Calculated properties

| Crystal | Symmetry | System | Method | Remark | Result |
|---|---|---|---|---|---|
| Mo3NbV2S12 | - | 2D sheet | DFT (PBE) | - | mean nearest-neighbor separation 2.383 angstrom; vertical height h between the lowest and highest atoms 3.122 angstrom; lattice parameter along the a axis 6.448 angstrom; cell length b 8.524 angstrom; average distance from V to its 6 nearest neighbors 2.366 angstrom; average distance from Nb to its 6 nearest neighbors 2.457 angstrom |
| 1T-CoTe2 | - | 2D sheet, 3 layers thick | rev-vdW-DF2 | - | mean nearest-neighbor separation 2.538 angstrom; vertical height h between the lowest and highest atoms 13.90 angstrom; average interlayer distance d 5.567 angstrom |
| Mg3P2(111) surface | Pn-3m, cubic | 7.0 Å thick layer | r2SCAN meta-GGA | - | mean nearest-neighbor separation 2.505 angstrom; film thickness t from the outermost nuclear positions 4.615 angstrom; shortest nearest-neighbor distance 2.447 angstrom |
| zinc-blende BP | F-43m | (110) surface, 8.0 Å film | DFT (PBE) | - | mean nearest-neighbor separation 1.929 angstrom; film thickness t from the outermost nuclear positions 6.719 angstrom; shortest nearest-neighbor distance 1.899 angstrom |
| ZnSiN2(11-20) surface | R3m, rhombohedral | 7.7 Å thick layer | DFT (PBE) | - | mean nearest-neighbor separation 1.770 angstrom; film thickness t from the outermost nuclear positions 6.911 angstrom; shortest nearest-neighbor distance 1.642 angstrom |
| Ti2CrSi6(001) surface | C222, orthorhombic | 6.4 Å thick layer | DFT (PBE) | doubtful | mean nearest-neighbor separation 2.497 angstrom; film thickness t from the outermost nuclear positions 4.387 angstrom; shortest nearest-neighbor distance 2.462 angstrom |
| PtAu(110) surface | P4/mmm, tetragonal | 6.0 Å thick layer | DFT (PBE) | - | mean nearest-neighbor separation 2.814 angstrom; film thickness t from the outermost nuclear positions 4.201 angstrom; shortest nearest-neighbor distance 2.758 angstrom |
| Fe | Fm-3m | (001) surface, 8.5 Å film | DFT (PBEsol) | doubtful | mean nearest-neighbor separation 2.368 angstrom; film thickness t from the outermost nuclear positions 6.707 angstrom; shortest nearest-neighbor distance 2.355 angstrom |
| α-Sr2VO4 | I4/mmm | (001) surface, 6.3 Å film | r2SCAN meta-GGA | - | mean nearest-neighbor separation 2.133 angstrom; film thickness t from the outermost nuclear positions 3.956 angstrom; shortest nearest-neighbor distance 1.897 angstrom |
| elpasolite (K2NaAlF6) | - | (110) surface plane, 11.5 Å thick layer | r2SCAN meta-GGA | - | mean nearest-neighbor separation 2.024 angstrom; film thickness t from the outermost nuclear positions 10.83 angstrom; shortest nearest-neighbor distance 1.752 angstrom |
| TiSiC2 | P63mc | (10-10) surface, 13.8 Å film | DFT (PBE) | - | mean nearest-neighbor separation 1.897 angstrom; film thickness t from the outermost nuclear positions 13.35 angstrom; shortest nearest-neighbor distance 1.798 angstrom |
| thortveitite-type Mg2As2O7(110) surface | - | 5.2 Å thick layer | DFT (PBE) | - | mean nearest-neighbor separation 1.770 angstrom; film thickness t from the outermost nuclear positions 4.291 angstrom; shortest nearest-neighbor distance 1.698 angstrom |